Computed values

HSE06 run on ScV2B6 in P6/mmm, neutral V vacancy, 27-atom cell, from the pure elements (remark: doubtful: it includes the strain energy of another functional's geometry) finished: formation energy E_f = 3.95 eV
r²SCAN run on ordered MnNi6In0.5Ga0.5 in I4/mmm finished: ΔHf = -0.18 eV/atom
r²SCAN run on Na2PbCdCl6 in R3, neutral Na vacancy (V(Na)) (site 1 of 2), periodic cell with 30 atoms finished: average nearest-neighbor outward relaxation at the defect site = 0.081 Å, maximum host-atom displacement Δr_max = 0.308 Å
r²SCAN+D3(BJ) run on ordered In0.5Ga0.5S in Cm (remark: doubtful: it relaxed to a cell whose proportions differ from the given one's by over 8%) finished: me* = 0.31 m₀
r²SCAN run on Hf4CN3(10-10) surface in P-3m1, 8.2 Å thick film finished: N(E) within ~0.2 eV of EF = 0.375 states/eV per atom
HISS run on RuAsP in P2/m, neutral Ru on the As site (Ru(As)), periodic cell with 24 atoms finished: calculated maximum gap around the Fermi energy = 0.466 eV, calculated highest occupied to lowest unoccupied eigenvalue gap = 0.466 eV, total magnetic moment per cell = 1 Bohr magnetons, maximum spin magnetic moment on a single atom = 1.223 Bohr magnetons [experimental value: undoped RuAsP (phase not stated): band gap 0.8 eV]
PET-OMat-S (machine-learned potential) run on ScNiZnAl in Imm2 finished: Hill-averaged shear modulus GH = 44.49 GPa, Young's modulus (Voigt–Reuss–Hill average) = 117.4 GPa, VRH Poisson's ratio = 0.320, longitudinal sound velocity vl (polycrystalline) = 5.549 km/s, transverse acoustic velocity vT in polycrystalline form = 2.857 km/s, ΘD (elastic) = 386.8 K
MACE-MPA-0 (machine-learned potential) run on TaNi in P4/nmm finished: volume per atom = 14.5 Å3/atom
r²SCAN+D3(BJ) run on WVS3Se in P3m1, neutral vanadium vacancy (Vac(V)) (next to 3 S and 3 Se), periodic cell with 36 atoms (remark: doubtful: the cells may differ in a second way, such as a distortion that only some of them made, so their differences needn't come from the stated change) finished: N(E) within ~0.4 eV of EF = 0.250 states/eV per atom, spin polarization near EF = 3.57 %, total magnetic moment per cell = 3.369 Bohr magnetons
BEEF-vdW run on CaBiS2Cl(100) surface in C2/m, 13.2 Å thick film finished: electron affinity = 4.34 eV
r²SCAN+rVV10 run on Pb2SeBr2 in R-3m finished: volume per atom = 32.7 Å3/atom
BEEF-vdW run on Cs2Rh2NiS4, (110) surface slab, ~8 Å thick, indexed on the ordered crystal's axes finished: net spin moment = 0.07 μ_B/atom